Formula; Symmetry; Case; Method; Result
cubic perovskite CsCaF3; Pm-3m; -1% biaxial strain in the (001) plane; LDA; average volume per atom 17.1 A^3/atom
Ga2AlP3; Cmc2_1; -; GGA-PBEsol; hole eff. mass (directional harmonic avg.) 0.310 mₑ